DFT results

Compound & Symmetry & Theory & Remark & Formation energy [eV atom⁻¹] \\
\hline
Zr4InSnN2 & P-6m2 & GGA-PBEsol & - & -1.25 \\
monoclinic ordered Rb0.2Cs0.2K0.6F & Cm, #8 & r²SCAN & - & -2.88 \\
monoclinic ordered Li2ZrSe1.5S1.5 & Cm, #8 & vdW-DF-cx & doubtful: it includes the strain energy of another functional's geometry & -1.42 \\
Hf2CSe & R3m & HSE & - & -1.29 \\
trigonal NaAlS2 & P-3m1, #164 & RPA@r2SCAN & - & -1.54 \\
rhombohedral ordered Sn0.5Ge0.3Si0.2 & R3m, #160 & GGA-PBEsol & - & 0.14 \\
monoclinic ordered Ge0.5Sn0.5S0.5Te0.5 & C2/m, #12 & GGA-PBEsol & - & -0.26 \\
TiSi2Se6 & P-31m & HSE & - & -0.44 \\
tetragonal KCuO & I4/mmm, #139 & LDA & doubtful: it includes the strain energy of another functional's geometry & -1.15 \\
NbMoSi & Fmmm & r²SCAN & - & -0.46 \\
hexagonal ZrMoP & P-62m, #189 & r²SCAN & - & -1.08 \\
W2IrCo & Pmmm & PET-OMat-S (machine-learned potential) & - & -0.10 \\
orthorhombic CdHg2S3 & Cmc2_1, #36 & MACE-MPA-0+D3(BJ) (machine-learned potential) & - & -0.36 \\
tetragonal HfZrAg & I4mm, #107 & r²SCAN & - & -0.11 \\
tetragonal TiNiSi2 & P4/nmm, #129 & GGA-PBEsol & - & -0.68 \\
Ca3In2O6 & I4/mmm & GGA-PBEsol & - & -2.19 \\